First-principles data

With rev-vdW-DF2//r2SCAN+rVV10, we obtain for the reaction [C2H5O]* + Hf(NEtMe)4 → NEtMe* + [C2H5O]Hf(NEtMe)3 (Hf(NEtMe)4 = tetrakis(ethylmethylamido)hafnium) at a full inhibitor layer of ethanol (bound by EtOH + OH* → C2H5O* + H2O; 5.9 per nm²), less one molecule per cell, on amorphous HfO2 with 6.7 OH per nm² (1.19 nm² cell) (remark: not checked against measurements; from a constrained structure, not a true saddle; one patch of a glass that a learned potential made) a transition-state energy (relative to the separated reactants) of 1.31 eV.

With optB88-vdW//r2SCAN+rVV10, we obtain for (1,3-cyclohexadiene)(p-cymene)ruthenium adsorbed on a full inhibitor layer of aniline (bound by aniline → C6H6N* + ½ H2; 4.5 per nm²), less one molecule per cell, on clean TiN (100) facet (slab cell with a surface area of 1.78 nm²) (remark: not checked against measurements; its electronic state is in doubt) a molecular adsorption energy (negative if bound) of -1.17 eV.

With transition-state theory on rev-vdW-DF2//r2SCAN+rVV10, we obtain for bis(ethylcyclopentadienyl)ruthenium adsorbed on a full inhibitor layer of benzenethiol (bound by PhSH → C6H5S* + ½ H2; 1.9 per nm²), less one molecule per cell, on clean ruthenium (0001) surface (surface cell area 1.57 nm², p = 10 Pa) (remark: not checked against measurements; the inhibitors move aside, over an unknown barrier; with estimated vibrations) a log10 of the equilibrium fractional coverage by the intact molecule, ignoring reactions (250 °C) of 0.0.

With transition-state theory on ωB97M-V//r2SCAN+rVV10, we obtain for the reaction Mo(MeCp)(CO)2(NO) → Mo(MeCp)(CO)(NO)* + CO (Mo(MeCp)(CO)2(NO) = dicarbonyl(methylcyclopentadienyl)(nitrosyl)molybdenum) on amorphous Ta2O5 with 4.7 OH per nm² (1.27 nm² cell, gas at 10 Pa) (remark: r2SCAN+rVV10 missed its lab check on sticking probabilities; one patch of a glass that a learned potential made; other bonds change too; the slab has a lower form; with estimated vibrations) a log10 of the net rate per site in s⁻¹, ignoring competing reactions (150 °C) of -2.5, a log10 of the net rate per site in s⁻¹, ignoring competing reactions (250 °C) of -1.2, a log10 of the net rate per site in s⁻¹, ignoring competing reactions (350 °C) of -1.4 and a log10 of the net rate per site in s⁻¹, ignoring competing reactions (450 °C) of -1.5.

Calculations on the reaction Si-H* + HfCp(NMe2)3 → Si-Hf(C5H5)(NMe2)2* + HNMe2 (HfCp(NMe2)3 = (cyclopentadienyl)tris(dimethylamido)hafnium) on Si-H/NH-terminated β-Si3N4(0001) (6.0 and 6.0 nm⁻², respectively) (slab cell with a surface area of 1.50 nm²) with r2SCAN+rVV10 (remark: this method missed its lab check on barriers; a lower path may exist) yield an activation barrier (from the adsorbed state) of 1.97 eV and a transition-state energy (relative to the separated reactants) of 1.19 eV.

With transition-state theory on ωB97M-V//r2SCAN+rVV10, we obtain for the reaction O-H* + HfCl4 → O-HfCl3* + HCl at a full inhibitor layer of (dimethylamino)dimethyl(3,3,3-trifluoropropyl)silane (bound by SiMe2(C2H4CF3)(NMe2) + H* → SiC5H10F3* + C2H7N; 2.1 per nm²), less one molecule per cell, on amorphous SiO2 surface with an OH density of 4.1 nm⁻² (surface cell area 1.45 nm², p = 10 Pa) (remark: not checked against measurements; one patch of a glass that a learned potential made; the slab has a lower form; with estimated vibrations) a log10 of the net rate per site in s⁻¹, ignoring competing reactions (150 °C) of 2.8, a log10 of the net rate per site in s⁻¹, ignoring competing reactions (250 °C) of 2.1 and a log10 of the net rate per site in s⁻¹, ignoring competing reactions (350 °C) of 1.6.

Calculations on the reaction O-[C6H11]* + Hf(NMe2)4 → O-Hf(NMe2)3* + [C6H11]NMe2* (Hf(NMe2)4 = tetrakis(dimethylamido)hafnium) at a full inhibitor layer of 3-hexyne (bound by hexyne + H* → C6H11*; 2.8 per nm²) on w-CoO(0001) with a bridging OH density of 5.7 × 10¹⁴ cm⁻² (Co native oxide model) (surface cell area 1.40 nm², p = 10 Pa) with transition-state theory on HSE06-D3(BJ)//r2SCAN+rVV10 (remark: not checked against measurements; from a constrained structure, not a true saddle; other bonds change too; with estimated vibrations) yield a Arrhenius activation energy of the reaction from the adsorbed state (250 °C) of 4.17 eV, a log10 of the rate constant of the reaction from the adsorbed state in s⁻¹ (250 °C) of -30.3 and a log10 of the reaction probability per collision (250 °C) of -44.7.

Calculations on the reaction C2H5S* + H2O → EtSH + OH* at a full inhibitor layer of ethanethiol (bound by EtSH → C2H5S* + ½ H2; 6.1 per nm²) on bare W(110) (1.48 nm² cell) with optB88-vdW//r2SCAN+rVV10 (remark: r2SCAN+rVV10 missed its lab check on layers' densities and losses) yield an activation barrier (from the adsorbed state) of 0.51 eV, a transition-state energy (relative to the separated reactants) of 0.38 eV, a reaction energy (from the separated reactants to the adsorbed products) of 0.17 eV, a reaction energy (from the separated reactants to the separated products) of 1.43 eV and a desorption energy of the gaseous product of 1.26 eV.

With transition-state theory on HSE06-D3(BJ)//r2SCAN+rVV10, we obtain for tricarbonyl(trimethylenemethane)ruthenium adsorbed on a full inhibitor layer of ethanol (bound by EtOH + OH* → C2H5O* + H2O; 4.5 per nm²), less one molecule per cell, on hydroxylated m-ZrO2(-111) surface (4.5 bridging OH/nm²) (surface cell area 1.33 nm², p = 10 Pa) (remark: not checked against measurements; with estimated vibrations) a log10 of the equilibrium fractional coverage by the intact molecule, ignoring reactions (250 °C) of -4.9.

With optB88-vdW//r2SCAN+rVV10, we obtain for the reaction [C6H6N]* + Ru(tmm)(CO)3 → [C6H6N]Ru(tmm)(CO)2* + CO (Ru(tmm)(CO)3 = tricarbonyl(trimethylenemethane)ruthenium) at a full inhibitor layer of aniline (bound by aniline → C6H6N* + ½ H2; 3.0 per nm²) on clean rhodium (111) surface (slab cell with a surface area of 0.99 nm²) (remark: not checked against measurements; an unconfirmed saddle; its electronic state is in doubt; r2SCAN+rVV10's magnetism here may be an artefact) a transition-state energy (relative to the separated reactants) of 0.94 eV and an activation barrier (from the adsorbed state) of 1.85 eV.

With optB88-vdW//r2SCAN+rVV10, we obtain for the reaction O-[C5H13O2Si]* + MoCl5 → O-MoCl4* + [C5H13O2Si]Cl at a full inhibitor layer of trimethoxy(propyl)silane (bound by Si(nPr)(OMe)3 + H* → SiC5H13O2* + CH4O; 2.0 per nm²), less one molecule per cell, on a-WO3 with 4.1 OH/nm² (W native oxide model) (slab cell with a surface area of 1.46 nm²) (remark: not checked against measurements; one patch of a glass that a learned potential made) a reaction energy (from the separated reactants to the adsorbed products) of -0.45 eV.

Calculations on the reaction Si-H* + SiH3Cl → Si-SiH3* + HCl on H-terminated Si0.5Ge0.5(100)-(2×1) (one H per dimer atom) (slab cell with a surface area of 1.22 nm²) with r2SCAN+rVV10 (remark: not checked against measurements; one random arrangement of the alloy) yield a reaction energy (from the separated reactants to the adsorbed products) of 0.49 eV, a reaction energy (from the separated reactants to the separated products) of 0.62 eV and a desorption energy of the gaseous product of 0.13 eV.

With transition-state theory on optB88-vdW//r2SCAN+rVV10, we obtain for the reaction [C6H12BO2]* + MoCl5 → Cl* + [C6H12BO2]MoCl4* at a full inhibitor layer of pinacolborane (bound by HBpin → BC6H12O2* + ½ H2; 2.6 per nm²) on clean molybdenum (110) surface (surface cell area 1.54 nm², p = 10 Pa) (remark: not checked against measurements; each molecule is taken to wait as the bound ion; from a constrained structure, not a true saddle; the top is only an upper limit; the top may be a constrained point on the way into the layer; with estimated vibrations) a log10 of the reverse rate constant in s⁻¹ (400 °C) of -0.6 and a log10 of the reaction probability per collision (400 °C) of -0.7.

Calculations on HfCl4 adsorbed on a full inhibitor layer of aniline (bound by aniline → aniline*; 1.8 per nm²) on clean platinum (111) surface (slab cell with a surface area of 1.67 nm²) with transition-state theory on r2SCAN+rVV10 (remark: not checked against measurements; it binds more strongly between the inhibitors; rates may be too high at low temperature; with estimated vibrations) yield a log10 of the prefactor of molecular desorption in s⁻¹ (250 °C) of 17.2, a log10 of the rate constant of molecular desorption in s⁻¹ (150 °C) of 2.4, a log10 of the rate constant of molecular desorption in s⁻¹ (250 °C) of 5.2 and a log10 of the rate constant of molecular desorption in s⁻¹ (350 °C) of 7.1.

With transition-state theory on r2SCAN+rVV10, we obtain for tricarbonyl(trimethylenemethane)ruthenium adsorbed on a full inhibitor layer of (dimethylamino)trimethylsilane (bound by SiMe3(NMe2) → SiC5H14N* + ½ H2; 1.9 per nm²) on clean iridium (111) surface (surface cell area 1.59 nm², p = 10 Pa) (remark: not checked against measurements; it binds more strongly between the inhibitors; rates may be too high at low temperature; with estimated vibrations) a log10 of the equilibrium fractional coverage by the intact molecule, ignoring reactions (250 °C) of -7.9.

With transition-state theory on HSE06-D3(BJ)//r2SCAN+rVV10, we obtain for bis(ethylcyclopentadienyl)ruthenium adsorbed on a full inhibitor layer of bis(dimethylamino)dimethylsilane (bound by SiMe2(NMe2)2 + H* → SiC4H12N* + C2H7N; 2.0 per nm²) on amorphous MoO3 with 4.1 OH per nm² (a model of molybdenum's native oxide) (1.46 nm² cell) (remark: not checked against measurements; one patch of a glass that a learned potential made; with estimated vibrations) a Arrhenius activation energy of molecular desorption (250 °C) of 0.69 eV, a log10 of the rate constant of molecular desorption in s⁻¹ (150 °C) of 9.9, a log10 of the rate constant of molecular desorption in s⁻¹ (250 °C) of 11.5 and a log10 of the rate constant of molecular desorption in s⁻¹ (350 °C) of 12.6.